Calculated properties

[r2SCAN+rVV10] one O atom on free-standing monolayer h-BN, four-atom hole around one N (that N and its three neighbours removed), at its deepest site (remark: bonds of the sheet break open): distance from the sheet's mid-plane = 0.01 Å, Bader charge of O = -0.27 e, magnetic moment in the PAW sphere of O = 0.28 μB, shortest distance from the guest O to the sheet's N = 1.39 Å, largest displacement of an atom of the sheet = 0.38 Å, net spin moment = 2 μB
[r2SCAN+rVV10] one Si atom on free-standing graphene with a four-atom hole (one C and its three neighbours), at the transition state for passing through (remark: bonds of the sheet break open): distance from the sheet's mid-plane = 0.01 Å, Bader charge of Si = 1.86 e, magnetic moment in the PAW sphere of Si = 0.39 μB, shortest distance from the guest Si to the sheet's C = 1.73 Å, largest displacement of an atom of the sheet = 0.48 Å, deformation energy of the sheet = 2.11 eV
[r2SCAN+rVV10] one silicon atom on suspended defect-free monolayer 1H-WSe2, where it lands: distance from the sheet's mid-plane = 3.99 Å, Bader charge of Si = 0.25 e, magnetic moment in the PAW sphere of Si = 0.45 μB, shortest distance from the guest Si to the sheet's Se = 2.36 Å, largest displacement of an atom of the sheet = 0.04 Å, net spin moment = 2 μB
[r2SCAN+rVV10] Re single atom on defective free-standing 1H-MoTe2 monolayer with one missing Mo atom, where it lands (remark: this method missed its lab check): distance from the sheet's mid-plane = 1.44 Å
[r2SCAN+rVV10] one Cl atom on free-standing graphene with one N_4V_2 centre (a divacancy whose 4 rim atoms are N), where it lands: distance from the sheet's mid-plane = 2.33 Å, Bader charge of Cl = -0.29 e, magnetic moment in the PAW sphere of Cl = 0.48 μB, shortest distance from the guest Cl to the sheet's N = 2.40 Å, largest displacement of an atom of the sheet = 0.43 Å, net spin moment = 1 μB
[r2SCAN+rVV10] one sulfur atom on suspended defect-free monolayer 1H-WSe2, at a site where it displaces an atom of the sheet (remark: bonds of the sheet break open): distance from the sheet's mid-plane = 1.44 Å, lateral distance from the defect's centre = 1.91 Å, shortest distance from the guest S to the sheet's Se = 2.12 Å, shortest distance from the guest S to the sheet's W = 2.41 Å
[r2SCAN+rVV10] one bromine atom on suspended defect-free monolayer 1H-MoS2, at the transition state for passing through (remark: bonds of the sheet break open; new bonds form within the sheet; the top may be in a higher spin state): distance from the sheet's mid-plane = 0.02 Å, Bader charge of Br = -0.27 e, magnetic moment in the PAW sphere of Br = 0.18 μB, shortest distance from the guest Br to the sheet's Mo = 2.40 Å, largest displacement of an atom of the sheet = 1.48 Å, deformation energy of the sheet = 8.49 eV
[r2SCAN+rVV10] single Cd atom on freestanding 1T-TiS2 monolayer with two S vacancies at nearest sites on opposite faces, at the transition state for passing through: distance from the sheet's mid-plane = 0.00 Å, Bader charge of Cd = 0.36 e, shortest Cd-Ti distance = 2.58 Å, deformation energy of the sheet = 0.90 eV
[r2SCAN+rVV10] single Zr atom on freestanding 1T-PtSe2 monolayer with two Se vacancies at nearest sites on opposite faces, where it lands (remark: this method missed its lab check): distance from the sheet's mid-plane = 1.28 Å
[r2SCAN+rVV10] single Bi adatom on freestanding graphene with a four-atom hole (one C and its three neighbours) passivated by one H per rim atom (6 rim atoms), at its deepest site: distance from the sheet's mid-plane = 2.71 Å, Bader charge of Bi = 0.32 e, Hirshfeld moment of Bi = 1.94 μB
[r2SCAN+rVV10] Ta on free-standing pristine 1L 1H-WSe2 under +2% biaxial strain (tensile), where it lands (remark: this method missed its lab check): distance from the sheet's mid-plane = 3.16 Å